DFT results

Q: What does HSEsol give for the Mn$_3$Co$_4$Ga(100) surface in I4/mmm (6.0 Å thick layer)?
A: The workfunction is 4.38 eV.

Q: What does r²SCAN give for the Pd$_4$Cu$_5$(110) surface in I4/mmm (5.7 Å thick layer)?
A: The workfunction is 4.69 eV.